First-principles data

According to GAM, CuAlSTe (space group Cc) has a mean electron effective mass of 0.17 m_e.